Simulation summary

r²SCAN+rVV10 predicts that GaN in P-6m2, hexagonal (remark: doubtful: two programs disagree under rev-vdW-DF2) has a lattice constant c of 5.909 Å. DFT-r2SCAN gives Mo substituting for Ge in half-Heusler TiPtGe in F-43m (25% Mo) (remark: doubtful: the moment doesn't fit the electron count, so bands are partly filled on this k-mesh) a net spin moment of the cell of 1.75 μB and a largest spin moment on one atom of 1.272 μB. DFT-HSE06 predicts that the Co<sub>3</sub>Ni<sub>3</sub>W<sub>2</sub>(10-10) surface in R32, rhombohedral (5.8 Å thick film) has a calculated band gap of 0.00 eV. PET-OMat-S (machine-learned potential) gives MgCu2SiSe3Te in Cm a lowest optical phonon at the zone centre (negative if imaginary) of 49.05 cm⁻¹.